DFT results

With DFT (r2SCAN), we obtain for Ba2ScNbO6 (space group P4/mmm, tetragonal) (+3% strain applied along the [110] axis) an elastic strain energy of 9.528 meV atom⁻¹ and a uniaxial stress σ (positive in tension) of 7.382 GPa.
With PET-OMat-S (machine-learned potential), we obtain for Si5C4Ge (space group Cm) (+2.25% shear strain between [100] and [010]) an elastic strain energy of 1.939 meV atom⁻¹ and a shear stress σ_s of 2.127 GPa.
With DFT (r2SCAN), we obtain for ordered W0.6Mo0.4N (space group Cm, monoclinic) ((100)-plane biaxial strain: +1%, cell clamped out of plane) (remark: doubtful) an elastic strain energy of 5.188 meV atom⁻¹.
Calculations on AuIn2Sn2Sb (space group R3m, rhombohedral) (biaxially strained by -1.2% in the (0001) plane) with rev-vdW-DF2 (remark: doubtful) yield an elastic strain energy of 0.864 meV atom⁻¹.
Calculations on GeSi5C5Sn (space group R3, rhombohedral) (biaxially strained by +1% in the (0001) plane) with PET-OMAD-S (machine-learned potential) yield an elastic strain energy of 3.291 meV atom⁻¹ and an average in-plane stress (tensile positive) of 4.196 GPa.
Calculations on rock-salt TiN (space group Fm-3m) (-2% biaxial strain in the (110) plane) with MEAM (force field) yield an elastic strain energy of 16.55 meV atom⁻¹ and an average in-plane stress (tensile positive) of -14.39 GPa.
Calculations on CaZrTa2O8 (space group C2) (-1.5% biaxial strain in the (100) plane) with MACE-MPA-0 (machine-learned potential) yield an elastic strain energy of 5.547 meV atom⁻¹ and an average in-plane stress (tensile positive) of -5.023 GPa.
Calculations on α-Zr (sheared by +3.38% between the [0001] and [1-100] axes) with EAM (force field) yield an elastic strain energy of 3.987 meV atom⁻¹ and a shear stress σ_s of 1.596 GPa.
With MEAM (force field), we obtain for Mn2Fe3Ni7 (space group Fmmm) (+0.5% biaxial strain in the (001) plane) an elastic strain energy of 0.571 meV atom⁻¹ and an average in-plane stress (tensile positive) of 1.603 GPa.
Calculations on Hf2ZrTiO8 (space group P-42m) (-2.4% biaxial strain in the (001) plane) with DFT (PBEsol) yield an elastic strain energy of 19.54 meV atom⁻¹ and an average in-plane stress (tensile positive) of -12.41 GPa.
Calculations on MnFeNi6 (space group P4/mmm) (+1.6% biaxial strain in the (001) plane) with MEAM (force field) yield an elastic strain energy of 3.792 meV atom⁻¹ and an average in-plane stress (tensile positive) of 3.323 GPa.
Calculations on a sheet of AuBr (+6% uniaxial strain in its plane, at right angles to a shortest lattice vector) with PET-MAD-S 1.6 (machine-learned potential) (remark: doubtful: it relaxed to a cell whose proportions differ from the given one's by over 8%) yield an elastic strain energy of 2.591 meV atom⁻¹ and a uniaxial stress as force per unit width (positive for tension) of 0.240 N/m.
With MACE-MPA-0 (machine-learned potential), we obtain for CsAgF3 perovskite ((001)-plane biaxial strain: +4.5%, cell clamped out of plane) an elastic strain energy of 7.875 meV atom⁻¹ and an average in-plane stress (tensile positive) of 1.215 GPa.
With DFT (PBEsol), we obtain for Pb4SSe2Te (space group C2/m) (+2% uniaxial strain along [010], other dimensions held) an elastic strain energy of 3.060 meV atom⁻¹ and a uniaxial stress σ (positive in tension) of 1.710 GPa.
Calculations on MgBiSbSe4 (space group C2/m, monoclinic) (+1% strain applied along the [100] axis) with DFT (PBE) yield an elastic strain energy of 0.349 meV atom⁻¹ and a uniaxial stress σ (positive in tension) of 0.411 GPa.
Calculations on rocksalt AgCl (-1.5% strain applied along the [110] axis) with PBEsol+D3 yield an elastic strain energy of 0.328 meV atom⁻¹ and a uniaxial stress σ (positive in tension) of -0.329 GPa.
Calculations on NbMo3Se8 (space group Pmm2, orthorhombic) (biaxially strained by -0.75% in the (001) plane) with r2SCAN+D3(BJ) yield an elastic strain energy of 1.048 meV atom⁻¹ and an average in-plane stress (tensile positive) of -0.945 GPa.
With DFT (PBE), we obtain for Pt5NiGe2Si2 (space group Cm) (-3% biaxial strain in the (001) plane) (remark: doubtful: it includes the strain energy of another functional's geometry) an elastic strain energy of 54.48 meV atom⁻¹.
Calculations on perovskite-type Mn4C ((111)-plane biaxial strain: -3%, cell clamped out of plane) with SevenNet-l3i5 (machine-learned potential) yield an elastic strain energy of 15.73 meV atom⁻¹ and an average in-plane stress (tensile positive) of -9.791 GPa.
Calculations on PtS2 (space group P-3m1, trigonal) ((0001)-plane biaxial strain: +2%, cell clamped out of plane) with GFN1-xTB (tight binding) yield an elastic strain energy of 7.146 meV atom⁻¹ and an average in-plane stress (tensile positive) of 3.259 GPa.
Calculations on rocksalt ZrN (biaxially strained by +2.4% in the (001) plane) with PET-MAD-S 1.6 (machine-learned potential) yield an elastic strain energy of 21.39 meV atom⁻¹ and an average in-plane stress (tensile positive) of 11.14 GPa.
Calculations on a sheet of BiSbSe3 (-1% biaxial strain in its plane) with DFT-LDA yield an elastic strain energy of 1.756 meV atom⁻¹ and an average in-plane stress (tensile positive) of -1.019 N/m.
With PET-MAD-S 1.6 (machine-learned potential), we obtain for MgScS2I (space group I-4m2, tetragonal) (biaxially strained by -0.75% in the (001) plane) an elastic strain energy of 0.553 meV atom⁻¹ and an average in-plane stress (tensile positive) of -0.452 GPa.
Calculations on tetragonal WO3 (space group P4/ncc, tetragonal) (biaxially strained by +1.5% in the (100) plane) with PET-OMAD-S (machine-learned potential) yield an elastic strain energy of 3.458 meV atom⁻¹ and an average in-plane stress (tensile positive) of 2.642 GPa.